DFT results

formula & space group & system & method & result & experiment \\
\hline
ScAuGe & P-6m2 & - & DFT-r2SCAN & formation energy per atom -0.77 eV per atom & - \\
hexagonal W4MoC5 & P-6m2 & ion: C, by: vacancy, directions: 1 & a learned potential (on structures that it relaxed and DFT didn't) & C vacancy migration barrier from a machine-learned potential 2.88 eV & - \\
monoclinic TlZrF5 & P21/c & - & an optimally tuned hybrid (PBE-based) & optimally tuned short-range exact-exchange fraction 62.2 %; spread Ω of the Wannier function used in the optimal tuning 1.38 Å² & - \\
Zr2Fe & I4/mcm & - & DFT-r2SCAN & total magnetic moment per atom 0.52 Bohr magnetons per atom & - \\
tetragonal LaFe2Ge2 & I4/mmm & - & DFT-r2SCAN & maximum on-site magnetic moment 2.86 μB; saturation magnetisation μ_0M_s 0.69 T; absolute spin polarisation at the Fermi level 41 %; magnetic energy difference ΔE = E_other − EFM (lowest-energy other order) 11.9 meV per magnetic atom & - \\
hexagonal KGe3NbO9 & P-6c2 & compare: mixture & DFT (LDA) & volume in the local-density approximation 14.84 Å^3/atom; energy of formation ΔEf (DFT-LDA) -2.241 eV per atom & - \\
monoclinic AlBO3 & C2/c & - & G0W0 from r²SCAN, before the exciton & calculated fundamental gap from G0W0 without electron–hole interaction 10.14 eV & - \\
monoclinic Fe2F5 & C2/c & - & DFT-PBE & cell volume per atom 12.6 Å^3/atom & - \\
rhombohedral Sr3MnAsF5 & R3m & - & r²SCAN+U, by a search for non-collinear orders & net magnetic moment (non-collinear calculation) 0.00 μB per formula unit & - \\
FeSc4Al3O12 & P-6m2 & - & r²SCAN+U & total magnetic moment per atom 0.00 Bohr magnetons per atom & - \\
hexagonal Nb2IrAl3 & P63/mmc & - & DFT-r2SCAN & cell volume per atom 15.4 Å^3/atom & - \\
tetragonal Cr2V2N5 & I4/mmm & - & DFT-r2SCAN & total magnetic moment per atom 0.10 Bohr magnetons per atom & - \\
monoclinic BaFeCuAs2 & P21/c & - & DFT-r2SCAN & cell volume per atom 21.5 Å^3/atom & - \\
monoclinic In2Te3 & P21 & - & r²SCAN+rVV10 & calculated band gap Eg 1.34 eV & In2Te3 (α, cubic, F-43m): band gap 1.02 eV \\
hexagonal Zr2Fe3Ga & P63/mmc & - & DFT-r2SCAN & cell volume per atom 15.2 Å^3/atom & - \\
orthorhombic LaMgAl2 & Cmcm & - & a learned potential, which relaxed it where DFT didn't & relaxed volume (MLIP only) 23.83 Å^3/atom; formation energy after relaxation with a machine-learned potential only -0.298 eV per atom; E_hull (ML potential only, no DFT relaxation) 105 meV/atom & - \\